First-principles data

Within B3LYP, wurtzite AlN (space group P63mc) is found to have a NAC-corrected ω<sub>max</sub> at Γ of 922 1/cm. In experiments on it, the zone-centre LO phonon is 895 cm⁻¹ (wurtzite, E1 (E perpendicular to c)). Within AM05, CdO (space group Fm-3m) (remark: the same as without the splitting, since it is a metal in AM05) is found to have a NAC-corrected ω<sub>max</sub> at Γ of 246 1/cm. Measurements on CdO (Fm-3m) find a zone-centre LO phonon of 527 cm⁻¹ (cubic). cubic ZrO2 (space group Fm-3m) was studied in B3LYP, where its NAC-corrected ω<sub>max</sub> at Γ equals 667 1/cm and its longitudinal optical phonon frequency at the Γ point equals 667 1/cm. In the lab, it shows a zone-centre LO phonon of 680 cm⁻¹ (fluorite). Within r2SCAN, covellite cupric sulfide (space group #194) (remark: the same as without the splitting, since it is a metal in r²SCAN) is found to have a NAC-corrected ω<sub>max</sub> at Γ of 450 1/cm. cubic boron monoarsenide was studied in HSE06, where its NAC-corrected ω<sub>max</sub> at Γ equals 721 1/cm and its longitudinal optical phonon frequency at the Γ point equals 721 1/cm. As measured, it has a zone-centre LO phonon of 714 cm⁻¹ (zinc blende, Raman scattering). monoclinic copper monoxide (space group #15) was studied in LDA (remark: the same as without the splitting, since it is a metal in LDA), where its NAC-corrected ω<sub>max</sub> at Γ equals 560 1/cm. spinel zinc gallium oxide (space group #227) was studied in r2SCANh, where its NAC-corrected ω<sub>max</sub> at Γ equals 725 1/cm. Within r2SCAN+rVV10, gamma-cuprous iodide is found to have a NAC-corrected ω<sub>max</sub> at Γ of 150 1/cm and a longitudinal optical phonon frequency at the Γ point of 150 1/cm. Experiment gives it a zone-centre LO phonon of 151 cm⁻¹ (zincblende, 40 K). Within PBEsol, orthorhombic YFO (space group #62) is found to have a NAC-corrected ω<sub>max</sub> at Γ of 557 1/cm. alpha-elemental tin (space group #227) was studied in r2SCAN0 (remark: the same as without the splitting, since it has no polar mode), where its NAC-corrected ω<sub>max</sub> at Γ equals 204 1/cm. As measured, Sn (Fd-3m) has a zone-centre LO phonon of 6 THz (α, 90 K, inelastic neutron scattering). lithium metagermanate (space group #36) was studied in PBEsol, harmonic, on the crystal relaxed again in that, where its NAC-corrected ω<sub>max</sub> at Γ equals 875 1/cm. wulfenite (PbMoO4) (space group I41/a) was studied in HSEsol, where its NAC-corrected ω<sub>max</sub> at Γ equals 931 1/cm. Within HSE06, rock-salt SrO (space group Fm-3m) is found to have a NAC-corrected ω<sub>max</sub> at Γ of 474 1/cm and a longitudinal optical phonon frequency at the Γ point of 474 1/cm. When SrO (Fm-3m) is measured, the zone-centre LO phonon is 487 cm⁻¹ (approximate, from high-frequency cut-off, second-order Raman). Within rev-vdW-DF2, B1 lanthanum monosulphide (remark: the same as without the splitting, since it is a metal in rev-vdW-DF2) is found to have a NAC-corrected ω<sub>max</sub> at Γ of 264 1/cm. Within LAK, Ti3GeC2 (space group P63/mmc) (remark: the same as without the splitting, since it is a metal in LAK) is found to have a NAC-corrected ω<sub>max</sub> at Γ of 672 1/cm. anosovite-type tritantalum pentanitride was studied in r2SCANh, where its NAC-corrected ω<sub>max</sub> at Γ equals 975 1/cm.